Q: What does ωB97X-D3(BJ) give for the formation of CH3GeH2SiH(CH3)CH3 from SiH(CH3)3 and GeH2 via gas-phase insertion?
A: The reaction entropy at 298 K and 1 bar is -142.1 J/(mol K) and the zero-point contribution to the reaction enthalpy is 13.9 kJ/mol.

Task: estimate the DFT (r2SCAN) result for a Ga atom (bonded to 4 O; 3.85 Å from the defect) at an O vacancy holding two H (charge +2; as one H on metal and a hydroxyl; the missing O was bonded to 2 Ga and 1 Zn; nearest metals Ga at 1.7 Å, Ga at 1.9 Å, Zn at 2.3 Å, Zn at 2.7 Å and Ga at 3.4 Å) in amorphous oxide of Ga and Zn in the atomic ratio 1:1 (remark: such values missed their lab check; a learned potential made the glass; the sign means little, as η is near 1).
Answer: quadrupole coupling C_Q of ⁷¹Ga -22.2 MHz and field-gradient asymmetry η 0.97